Calculated properties

rev-vdW-DF2 gives the band of the symmetric C-H stretch of CH3 bonded to C (3 modes per cell) at the reacting site after the step O-HfCl3* + tBuOH → O-HfCl2(OtBu)* + HCl (earlier: HfCl4 binds at O-H and loses Cl as HCl) on α-cristobalite SiO2(101) with 4.9 single silanols per nm² (1.6 nm² cell) (remark: such values missed their lab check in r2SCAN+rVV10; the product may have lower forms) an intensity-weighted mean harmonic frequency of 2936 cm⁻¹.